PBEsol run on Zn3InAl6 in P1 (remark: doubtful: the cell and its end members may not have kept one structure) finished: energy of mixing ΔE_mix (reference states: Zn2Al3 and In2Al3, both in space group C2/m) = 25.44 meV per atom